{"formula": "SiHN(C(CH3)(NCH3))(CH3) adsorbed at the (111) facet of Rh", "xc": "rev-vdW-DF2", "remark": "some starts fell apart, so it may be short-lived", "shortest N-Rh distance (adsorbate N, surface Rh) [angstrom]": 2.08, "shortest Si-Rh distance (adsorbate Si, surface Rh) [angstrom]": 2.27, "max. C-N bond length (adsorbate) [angstrom]": 1.48, "C–C bond distance in the adsorbate [angstrom]": 1.50, "intramolecular N–Si bond length of the adsorbed species [angstrom]": 1.92, "intramolecular Si–H bond length of the adsorbed species [angstrom]": 1.51}
{"formula": "bare α-Al2O3(0001)", "case": "ordered monolayer of the amine C8H19N (R-NH2 → RNH2*, R = octyl), 3.41 molecules per nm², 2 per cell", "xc": "BEEF-vdW on rev-vdW-DF2 geometries", "remark": "not checked against measurements", "energy of reaction per attached molecule starting from the unfunctionalised substrate and the gas (negative if downhill) [eV]": -1.93}
{"formula": "α-quartz SiO2(10-10) with 7.6 vicinal silanols per nm²", "case": "etch step (*O)3Si(OH) + HF(g) + NH3(g) → (*O)2SiF(OH) + *OH + NH3(g) (HF breaking the Si-O back bond, with NH3 as the proton's relay), 1.31 nm² cell", "xc": "r2SCAN+rVV10", "remark": "this method missed its lab check on barriers; a better way to the gas may need less", "overall Ea (max. rise from any state to a later one, incl. desorption) [eV]": 1.70}
{"formula": "gas-phase dissociative ionization e⁻ + Ru(cod)(CO) → Ru(cod) + CO⁺ + 2 e⁻", "case": "cod: 1,5-cyclooctadiene", "xc": "B2GP-PLYP-D3(BJ)//ωB97X-D3(BJ)", "remark": "not checked against measurements", "thermochemical onset at 0 K [eV]": 15.95}
{"formula": "H at the Σ5 (310)[001] symmetric tilt grain boundary in fcc Ir", "case": "most stable interstitial site, one solute atom per 0.94 nm²", "xc": "r²SCAN", "remark": "this method missed its lab check", "energy of the segregated solute minus that of the solute on an interstitial site in bulk Ir [eV]": -0.82}
{"formula": "the aqueous equilibrium [NbO(OH)3(H2O)2] + H4SiO4 ⇌ [NbO(H3SiO4)(OH)2(H2O)2] + H2O", "case": "ligand, in any protonation state: silicate", "xc": "r2SCAN-D4/SMD//B3LYP-D4 with 12 explicit outer waters", "remark": "not checked against measurements, and ωB97M-V/SMD's mean absolute error on binding constants is 1.8 log units", "logarithm of the equilibrium constant (log_10 K) at 25 °C": 1.3}
{"formula": "wurtzite CdS", "case": "interstitial copper (Cu(i))", "xc": "DD-RSH-CAM", "remark": "a lower state may be missing; this method missed its lab check on levels", "zero-phonon transition energy for electron capture by the q = +2 defect [eV]": 2.45, "lattice relaxation energy for electron capture by the +2 charge state [eV]": 0.47, "average phonon energy for electron capture in charge state +2 [meV]": 26, "lower-bound Huang-Rhys factor for capture of an electron by the defect with charge +2": 18.3, "classical electron capture barrier ΔEb (initial charge +2) [eV]": 2.07, "PL band maximum ħω_max for radiative capture of a CBM electron in charge state +2 [eV]": 1.98}
{"formula": "gas-phase dissociative ionization e⁻ + MoMe(CO) → Mo(CO) + CH3⁺ + 2 e⁻", "xc": "ωB97M-V//ωB97X-D3(BJ)", "remark": "not checked against measurements", "thermochemical onset at 0 K [eV]": 12.45}